Computed values

With r2SCAN+rVV10, we obtain for Ca2CdSnF8 in P4mm, No. 99 (remark: doubtful: it includes the strain energy of another functional's geometry) a formation energy of -3.19 eV/atom.
With SevenNet-0 (machine-learned potential), we obtain for MgZn2CdO4 in Pm, No. 6 a formation energy of -1.64 eV/atom.
Calculations on Gd6Fe7Pt16 in Fm-3m, No. 225 with PBE+U yield a formation energy of -0.67 eV/atom.
With SevenNet-0 (machine-learned potential), we obtain for CuZn2CdO4 in Pm, No. 6 a formation energy of -1.06 eV/atom.